DFT results

## CdPtNb6 [No. 200]
PBEsol with the coupling to phonons results
electronic heat capacity coefficient γel: 63.16 mJ/(mol K²)